Calculations on the (101) facet of SmPtGe [Pnma, orthorhombic] with r²SCAN yield a γ_surf of 1.07 J m⁻². With r²SCAN, we obtain for the (010) surface of LiMgPd [Pbam] (another cut) a γ_surf of 0.99 J m⁻². Calculations on the (110) facet of skutterudite NdPt₄Ge₁₂ with r²SCAN yield a γ_surf of 1.06 J m⁻². With GGA-PBE, we obtain for the (211) facet of LaAu [Pm3̄m, cubic] a γ_surf of 0.74 J m⁻². Calculations on the (110) facet of NiGaSi [F4̄3m, cubic] (NSP calculation) with r²SCAN yield a γ_surf of 1.50 J m⁻². With r²SCAN, we obtain for the (0001) facet of Mg₄Ga₃B₆ [R3̄m, rhombohedral] a γ_surf of 0.79 J m⁻². Calculations on the (001) facet of LaIrGe [P4/nmm, tetragonal] with r²SCAN yield a γ_surf of 0.40 J m⁻². With r²SCAN, we obtain for the (110) facet of LaNi₄Al [Cmmm, orthorhombic] (NSP calculation) a γ_surf of 1.65 J m⁻². With r²SCAN, we obtain for the (103) facet of LaNi₂Si₂ [I4/mmm, tetragonal] (NSP calculation) a γ_surf of 1.24 J m⁻². With r²SCAN, we obtain for the (211) facet of ErHS [P4/nmm, tetragonal] a γ_surf of 1.22 J m⁻². Calculations on the (112̄1) facet of MgAu₈ [P6̄2m, hexagonal] with r²SCAN yield a γ_surf of 0.87 J m⁻². Calculations on the (10-17) surface of KZrSe2 [R-3m] with GGA-PBE yield a γ_surf of 0.27 J m⁻².